Computed values

monoclinic SnGeCSi9 (Cm) by rev-vdW-DF2 → near-Fermi-level density of states (DOS, window half-width ≈ 0.4 eV) 0.112 states/eV per atom
rhombohedral ZnCd2MgSe4 (R3m), As atom occupying a Se lattice site (As(Se)) (next to 3 Cd and 1 Mg), 6.25% As-doped by DFT-HSE06 (remark: doubtful) → calculated widest band gap in the vicinity of the Fermi level 1.447 eV, M_tot per cell 0.000 Bohr magnetons, largest local spin magnetic moment μ_spin 0.000 Bohr magnetons
rhombohedral AlIn3N4 (R3m), O atom occupying a N lattice site (O(N)) (site 1 of 4), 1 of 16 replaced by PBEsol+D3 → calculated HOMO-LUMO gap 0.000 eV
3C-SiC (F-43m), (110) surface, 4.6 Å film, hydrogen-capped by DFT-r2SCAN → centre-to-centre vertical distance between the film's highest and lowest atoms other than hydrogen 3.057 Å, minimum interatomic distance excluding H atoms 1.868 Å
trigonal B6N3As2P (P31m) by GFN1-xTB (tight binding) → empirical-model Hv 21.12 GPa, speed of sound (longitudinal, polycrystalline) 9.826 km s⁻¹, polycrystalline transverse sound velocity 5.774 km s⁻¹, Debye temperature (elastic) 900.0 K
GaAlN2 (Cm), neutral Al-on-Ga antisite (site 1 of 3), 48-atom cell, from the pure elements by DFT-PBE → formation enthalpy -1.86 eV
alpha-W, (1 1 0) facet, 6.7 Å thick layer by SCAN (remark: doubtful: it includes the strain energy of another functional's geometry) → surface energy σ 3.65 J/m² [experiment: W (Im-3m): mean surface energy = 2.8 J/m² (solid-vapor surface)]
monoclinic Ge4S3Se5 (C2), (1 0 0) facet, 15.3 Å thick layer by PET-OMat-S (machine-learned potential) → surface energy σ 0.29 J/m²
orthorhombic Cu3Ni2Co (Pmmm), (1 1 0) facet, 4.1 Å thick layer by DFT-PBEsol → near-Fermi-level density of states (DOS, window half-width ≈ 0.2 eV) 0.950 states/eV per atom, spin polarization P close to the Fermi level -62.89 %, largest local spin magnetic moment μ_spin 1.844 Bohr magnetons
tetragonal LaGeSn (I-4m2), (1 0 0) facet, 4.3 Å thick layer by DFT-PBE → near-Fermi-level density of states (DOS, window half-width ≈ 0.2 eV) 0.650 states/eV per atom
Cd4SeTe3 (R3m), (11-20) surface, 11.5 Å film by DFT-PBE → calculated VBM–CBM gap 1.15 eV
Ga2TeSe, sheet by HSEsol (remark: doubtful) → ionization energy 5.71 eV